DFT results

* monoclinic ZrO$_2$(-111) hydroxylated to 4.5 bridged OH groups/nm², surface Zr atom (bonded to 6 O, and to Cl of the adsorbate; 1.6 Å below the adsorbate-free surface's top heavy atom; one of 2 alike) beside the adsorbed product of the step O-H* + SiCl4 → O-SiCl3* + HCl, surface coverage 0.75 nm⁻²: r²SCAN+rVV10 (remark: the product may have lower forms) shortest Zr–O bond 2.00 Å, d$_{max}$(Zr–O) 2.28 Å, Zr(surface)-Cl(adsorbate) bond distance 3.02 Å